{"compound": "Li2CoCl4", "space_group": "#65", "system": "Sb_Co defect, 1 out of 4", "method": "DFT-PBEsol", "remark": "doubtful: the cells may be in different spin or electronic states, so their differences needn't come from the stated change", "lattice volume change on a per-atom basis [%]": 3.115}
{"compound": "CrMoCN", "space_group": "P3m1", "system": "Bi substituting for Mo, 1 in 9", "method": "DFT-PBE", "remark": "doubtful", "lattice volume change on a per-atom basis [%]": 4.428}
{"compound": "ZnIn2", "space_group": "I4/mcm", "system": "Cd substituting for Zn, 25% Cd", "method": "DFT-PBEsol", "lattice volume change on a per-atom basis [%]": 3.544}
{"compound": "Hf2TiVO8", "space_group": "#6", "system": "In_Hf defect (site 2 of 2), 1 out of 4", "method": "DFT-PBE", "remark": "doubtful", "lattice volume change on a per-atom basis [%]": -0.739}
{"compound": "α-cristobalite SiO2", "system": "B_Si defect, 1 out of 8", "method": "DFT-PBEsol", "remark": "doubtful", "lattice volume change on a per-atom basis [%]": -5.812}
{"compound": "Cr3P", "space_group": "I-4", "system": "Co substituting for Cr (next to 12 Cr and 2 P), 8.33% Co", "method": "DFT-PBE", "remark": "doubtful", "lattice volume change on a per-atom basis [%]": -0.729}
{"compound": "ScNbS2Se2", "space_group": "#156", "system": "Cl_Se defect (next to 3 Sc), 25% Cl substitution", "method": "PBE+D3(BJ)", "lattice volume change on a per-atom basis [%]": 2.914}
{"compound": "Li2AgP", "space_group": "#194", "system": "Cd_Li defect, 25% Cd substitution", "method": "DFT-r2SCAN", "remark": "doubtful", "lattice volume change on a per-atom basis [%]": 6.069}
{"compound": "HfOTe", "space_group": "P3m1", "system": "N substituting for O, 25% N", "method": "DFT-r2SCAN", "remark": "doubtful", "lattice volume change on a per-atom basis [%]": 2.883}
{"compound": "Na2CrO4", "space_group": "#63", "system": "N_O defect (3-fold site), 4.17% N substitution", "method": "DFT-r2SCAN", "remark": "doubtful", "lattice volume change on a per-atom basis [%]": 0.512}
{"compound": "hcp Zn", "system": "Cd_Zn defect, 1 out of 36", "method": "DFT-r2SCAN", "remark": "doubtful: the k-mesh, or the interpolation on it, may be too coarse", "lattice volume change on a per-atom basis [%]": -2.264}
{"compound": "In2AlP2As", "space_group": "#156", "system": "S_P defect (next to 1 Al and 3 In), 1 out of 8", "method": "DFT-PBE", "remark": "doubtful", "lattice volume change on a per-atom basis [%]": 1.232}